Computed values

ωB97X-D3(BJ) predicts that the reactant complex of the gas-phase silylation MoO2(acac)2 + SiH2Cl2 → MoO2(SiHCl2)(acac) + Hacac (singlet; Hacac: acetylacetone (enol), acac: acetylacetonate) has a r(H–O) for the bond made in the reaction of 2.74 Å and a Mayer bond order for the hydrogen–oxygen bond established in the course of the reaction of 0.00.